Computed values

Compound  Symmetry  System  experiment  Method  Remark  Result
A15 Ta3Au  -  uniaxial strain ∥ [001]: +0.5%  -  r²SCAN  -  lowest zone-centre optic mode frequency (negative when imaginary) 74.13 cm^-1
TlKCl2  R-3m  -  -  HSE  -  ρ 3.920 g/cm^3; mean nearest-neighbour distance 3.198 angstrom; length of lattice vector a 4.542 angstrom; c-axis length 22.36 angstrom; average of the 6 shortest interatomic distances from the Tl site 3.257 angstrom
ScGaZnO4  R3m, #160  +1.5% (0001) biaxial strain  -  GGA-PBEsol  -  mean atomic volume 11 Å³ per atom
Hg6S3Se2Te  P31m  -  -  PET-OMat-S (machine-learned potential)  -  lowest zone-centre optic mode frequency (negative when imaginary) 21.23 cm^-1
K2CdBr2Cl2  C2/m, #12  -  -  r²SCAN  -  E_form -1.8 eV per atom
MgLa2Al  Fm-3m, #225  -  -  OFR2  -  mean atomic volume 28 Å³ per atom
TaAu5  C2/m  -  -  HSE  without LO-TO splitting  highest phonon wavenumber at q = 0 (without LO–TO splitting) 156 cm^-1
BaMg2Cu2  I4/mmm, #139  uniaxial strain ∥ [001]: +0.75%  -  GGA-PBEsol  -  calculated energy gap 0.0 eV
SbInSe3  R3c, #161  -  -  EV93  -  harmonic average of the effective mass of holes over crystal directions 0.655 m_e
LaAl2LuO6  P3m1, #156  -  -  DFT-LDA  -  mean atomic volume 12 Å³ per atom
Zn2SnSiAs2P2  P1, #1  -  -  r²SCAN  -  CBM effective mass 0.39 m_e
WRh7  Fm-3m, #225  -  -  HSE  -  mean atomic volume 14 Å³ per atom
SrCa3Ag  Pm-3m, #221  -  -  r²SCAN  -  EPC constant λ 0.191; 300 K electron mean free path 12.15 nm
SrPb2Bi  P4/mmm, #123  +1.6% (110) biaxial strain, out-of-plane dimension fixed  -  PET-OMat-S (machine-learned potential)  -  lowest zone-centre optic mode frequency (negative when imaginary) 12.60 cm^-1
LaZrC  Pmmn, #59  -  -  SG4  -  E_form -0.4 eV per atom
CsK3Au2P2  Pm  -  -  GGA-PBEsol  -  speed of sound (shear waves, polycrystal) 1.312 km s⁻¹; θD^el 142.5 K
K2LaTlI6  R3, #146  -  -  PET-OMAD-S (machine-learned potential)  -  c44 3.49 GPa; Poisson's ratio (Hill) 0.389; longitudinal wave velocity of the polycrystalline aggregate 1.915 km s⁻¹; speed of sound (shear waves, polycrystal) 0.816 km s⁻¹; θD^el 75.97 K
TaV5C3  R3  -  -  r²SCAN  -  N(E) within ~0.2 eV of EF 0.381 states/eV per atom
Sc2ZnSnO6  R3, #146  -  -  PBEsol+U  -  calculated minimum vertical band gap 3.371 eV
LaLuCo2Si2  Imma, #74  uniaxial strain ∥ [100]: +2.4%  -  HSE  doubtful  calculated energy gap 0.2 eV
Mg2SiO4  Fd-3m, #227  +2% (110) biaxial strain  unstrained Mg2SiO4 (olivine): refractive index 1.651 (at 589 nm, mean index)  r2SCAN+D4  -  lowest zone-centre optic mode frequency (negative when imaginary) 194.3 cm^-1; orientationally averaged electronic relative permittivity εr,∞ 2.913; zero-frequency electronic refractive index (directional average) 1.707
FrKTiCl6  F-43m, #216  -  -  PET-MAD-S 1.6 (machine-learned potential)  -  mean atomic volume 29 Å³ per atom
Pb2Be4S3Se3  P3m1, #156  constrained to the Hg2Be4S3Se3 lattice  -  HSE  -  calculated minimum vertical band gap 0.692 eV
KNa2Au3SbP  R3m, #160  -0.8% (0001) biaxial strain  -  r²SCAN  -  elastic strain energy 0.543 meV atom⁻¹; avg. in-plane stress (+ = tension) -0.444 GPa